According to r²SCAN+rVV10, Zr(NEtMe)4 adsorbed on dried amorphous SiO2, with strained, exposed Si and 1.4 free OH per nm² (coverage 0.69 per nm², intact) (remark: one small patch, and a learned potential made the glass; the surface is metastable, as it has a lower form; at best metastable, as a reacted form is lower in r2SCAN+rVV10) has a deformation energy of the surface of 1.92 eV, a molecular deformation energy on adsorption of 1.39 eV, an interaction energy of the deformed adsorbate and surface of -6.12 eV and a nonlocal dispersion contribution to the adsorption energy of -0.79 eV.